Calculated properties

compound	symmetry	theory	remark	formation energy [eV/atom]
Cs2 I6 Li1 Y1	Fm-3m	DFT (LDA)	doubtful: it includes the strain energy of another functional's geometry	-1.77
As1 Ga8 N2 P3 Sb2	C2	DFT (r2SCAN)	-	-0.33